DFT results

Within HSE12s, Fe3Co3Pt4 in P3m1 is found to have a calculated band gap of 0.00 eV.
Within EAM (force field), FeNiPt2 in P-1 is found to have a bulk modulus of 211 GPa.
Within DFT (r2SCAN), Li2SOH2 in Pm is found to have an energy relative to the Pmn21 order of 29.12 meV/atom.
Co6HfZr2Si6 in C2/m (+1.8% shear strain between [010] and [001]) was studied in DFT (r2SCAN), where its density of states within about 0.4 eV of the Fermi level equals 0.498 states/eV per atom, its energy relative to the unstrained cell equals 1.968 meV/atom and its shear stress equals 2.669 GPa.